Calculated properties

| crystal | space group | system | functional | remark | result |
|---|---|---|---|---|---|
| Fe2Si | P-3m1 | Sb substituting for Si, 1 in 12 | HSE06 | - | average DOS within approximately ±0.4 eV of the Fermi level 0.355 states/eV per atom; spin polarization near the Fermi level -29.08 %; net spin magnetisation per cell 53.72 μB; maximum local spin moment 2.995 μB |
| Mo$_3$MnAl$_2$C$_2$ | P3m1 | (11-20) face, 5.9 Å film | PBEsol | - | total magnetic moment per atom 0.3 μB per atom |
| NbCoCuIn | F-43m | - | HSE06 | - | conduction-band effective mass 0.90 m₀ |
| Ti$_2$Ru$_3$Ir$_3$Al$_4$ | Imm2 | - | HSE06 | - | average DOS within approximately ±0.4 eV of the Fermi level 0.175 states/eV per atom |
| La$_2$NiIn$_{10}$ | I4/mmm | - | PBEsol | doubtful | average DOS within approximately ±0.4 eV of the Fermi level 0.517 states/eV per atom |
| Ti$_2$NbC$_2$N | I4mm | - | r2SCAN | - | average DOS within approximately ±0.2 eV of the Fermi level 0.342 states/eV per atom |
| BaSnNb$_2$O$_8$ | C2/m | (110) face, 10.0 Å film | LDA | doubtful: it includes the strain energy of another functional's geometry | E$_{surf}$ 0.8 J m⁻² |
| TiPtNi$_3$Al$_5$ | P1 | - | r2SCAN | - | unit-cell parameter a 3.887 angstrom; unit cell dimension b 5.278 angstrom; cell parameter along the c axis 7.081 angstrom |